Fe₄Co₃PtNi₂ (P4mm, no. 99), (110) surface, 4.0 Å thick film by r2SCAN (remark: doubtful) → net magnetic moment μ 2.05 μ_B/atom
CrRh₂Te₄ (C2/m, no. 12) by HISS → net magnetic moment μ 0.58 μ_B/atom
chromium dibromide (P4₂/mnm, no. 136), (001) surface, 7.5 Å thick film by r2SCAN → net magnetic moment μ 1.33 μ_B/atom
MgMnPd₆ (I4mm, no. 107), (100) surface, 7.8 Å thick film by AM05 → net magnetic moment μ 0.58 μ_B/atom
WCo₃ (I4/mmm, no. 139), (100) surface, 3.6 Å thick film by PBEsol → net magnetic moment μ 0.45 μ_B/atom
MnAu₈Cu₂ (C2/m, no. 12) by HSE06 → net magnetic moment μ 0.40 μ_B/atom
Mn₆Ga₅Al (Cmmm, no. 65) by HSE06 → net magnetic moment μ 1.76 μ_B/atom
Fe2PtNi (I-4m2), (100) surface, 7.3 Å film by HSE06 → net magnetic moment μ 1.94 μ_B/atom